Simulation summary

Formula	System	Theory	Remark	Result
solid Al(C14H23N2O2)(Me)2 (C14H23N2O2 has SMILES CC(C1=NC(C(C)C)CO1)=C1[N-]C(C(C)C)CO1)	molecular crystal structure, sp. gr. P212121, primitive cell containing 8 f.u.	rev-vdW-DF2	this method missed its lab check on differences between like compounds; this functional's sublimation energies depend on the pseudopotentials	magnitude of the static lattice energy (vibrations neglected) 121.0 kJ mol⁻¹; sublimation enthalpy at 298 K from the static energy with a −2RT correction 116.1 kJ mol⁻¹; ΔE (crystal → unrelaxed gas-phase molecules) 125.0 kJ mol⁻¹; monomer relaxation energy E(optimized) − E(crystal geometry) -3.9 kJ mol⁻¹
solid Er(C9H15O2)3(bipy) (C9H15O2 has SMILES CC(C)C(=O)C=C([O-])C(C)C)	molecular solid, P-1, 4 f.u. per primitive cell	r2SCAN-D4//rev-vdW-DF2	the same calculation in rev-vdW-DF2 missed its lab check on differences between like compounds	magnitude of the static lattice energy (vibrations neglected) 170.5 kJ mol⁻¹; sublimation enthalpy at 298 K from the static energy with a −2RT correction 165.5 kJ mol⁻¹; change in D4 dispersion energy on sublimation (static, gas minus crystal) 123.3 kJ mol⁻¹
sublimation Ga2(C4H7O3)2(Me)4(s) → Ga2(C4H7O3)2(Me)4(g) (C4H7O3 has SMILES COC(=O)C(C)[O-])	molecular crystal structure, sp. gr. P21, primitive cell containing 2 f.u.	r2SCAN+rVV10//rev-vdW-DF2	the same calculation in rev-vdW-DF2 missed its lab check on differences between like compounds	magnitude of the static lattice energy (vibrations neglected) 127.1 kJ mol⁻¹; latent heat of sublimation at 298 K 122.4 kJ mol⁻¹
solid La(C13H28N3)(C5H5)2 (C13H28N3 has SMILES CC(C)N=C([N-]C(C)C)N(C(C)C)C(C)C)	molecular crystal, space group P21/c, 4 formula units per primitive cell, hypothetical packing copied from the Y analogue	rev-vdW-DF2	this method missed its lab check on differences between like compounds; this functional's sublimation energies depend on the pseudopotentials	magnitude of the static lattice energy (vibrations neglected) 143.8 kJ mol⁻¹; sublimation enthalpy at 298 K from the static energy with a −2RT correction 138.9 kJ mol⁻¹; ΔE (crystal → unrelaxed gas-phase molecules) 150.9 kJ mol⁻¹; monomer relaxation energy E(optimized) − E(crystal geometry) -7.1 kJ mol⁻¹
solid Y(C15H26NSi)(C4H14NSi2)2 (C15H26NSi has SMILES Cc1c(C)c(C)[c-]([Si](C)(C)N2CCCC2)c1C, C4H14NSi2 has SMILES C[SiH](C)[N-][SiH](C)C)	molecular crystal, space group P21/c, 4 formula units per primitive cell	rev-vdW-DF2	this method missed its lab check on differences between like compounds; this functional's sublimation energies depend on the pseudopotentials	magnitude of the static lattice energy (vibrations neglected) 167.8 kJ mol⁻¹; sublimation enthalpy at 298 K from the static energy with a −2RT correction 162.8 kJ mol⁻¹; ΔE (crystal → unrelaxed gas-phase molecules) 178.7 kJ mol⁻¹; monomer relaxation energy E(optimized) − E(crystal geometry) -10.9 kJ mol⁻¹